Computed values

At the DFT-r2SCAN level, the iridium ruthenium oxide IrRuO4 (space group P21/c, #14) ((1+1) SL) (remark: doubtful) shows a mean bond length at the Ir site for 6-fold coordination of 2.004 angstrom.